| Formula | Case | Functional | Remark | Mean energy of the Hf d level in the conduction band (above the valence band edge) [eV] | Bottom of the Hf d level in the conduction band (above the valence band edge) [eV] | Top of the Hf d level in the conduction band (above the valence band edge) [eV] | Filling of the Hf d level in the conduction band [%] | Share on Hf of the Hf d level in the conduction band [%] |
|---|---|---|---|---|---|---|---|---|
| α-phase Ga2O3 (space group R-3c) with 3.12% of the Ga atoms replaced by Hf (1.3×10²¹ cm⁻³) | periodic array of neutral dopants, at the undoped r2SCAN lattice, no spin-orbit coupling | DFT-r2SCAN | not checked against measurements | 6.18 | 6.06 | 6.28 | 0.0 | 62 |